DFT results

crystal; theory; remark; adsorbate Al–H bond length [Å]
Al(C2H5)2Cp adsorbed on Al/Ru-terminated RuAl(110); rev-vdW-DF2; an adsorbate's ring lies on the surface, and has nearly left its metal; 1.97